Simulation summary

The band of the symmetric C-H stretch of CH3 bonded to Al (4 modes per cell) at the reacting site after the step O-SiMe3* + Al2Me6 → O-Al2Me5* + SiMe4 (earlier: SiMe3(NMe2) binds at O-H and loses NMe2 as HNMe2) on (101) surface of α-cristobalite SiO2 with 4.9 Q³ silanols/nm² (cell area 1.6 nm²) was studied in r2SCAN+rVV10 (remark: such values missed their lab check in r2SCAN+rVV10; the product may have lower forms), where its harmonic wavenumber (intensity-weighted mean) equals 2985 cm-1, its anharmonic wavenumber (Morse estimate) equals 2856 cm-1 and its harmonic wavenumber with D in place of H equals 2145 cm-1.
The band of the Hf-O stretch of OH bonded to two Hf (mixed with the bend of OH bonded to two Hf; the higher in wavenumber of 2 such; one mode per cell) at the reacting site before the step O-H* + O-Hf(OH)3* → (O)2Hf(OH)2* + H2O (earlier: HfCl4 binds at O-H and loses Cl as HCl, then H2O replaces the grafted group's Cl with OH, releasing HCl (three times)) on OH-covered monoclinic HfO2(-111) (2.3 terminal OH nm⁻², 2.3 bridging OH nm⁻²) (cell area 1.3 nm²) was studied in r2SCAN+rVV10 (remark: such values missed their lab check in r2SCAN+rVV10; less sure, as it couples to atoms that were held), where its harmonic wavenumber equals 510 cm-1.